## SiO₂/4H-SiC stack with (0001) and (000-1) interfaces (model 4), C atom (bonded to 1 H at 1.09 Å and 3 C at 1.64 Å; 0.9 Å into the 4H-SiC from the interface at the Si face (0001) of 4H-SiC) in a stack
HSE06 results
remark: one small model of the interface
ground-state intrinsic atomic orbital (IAO) charge on the carbon atom: -0.10 e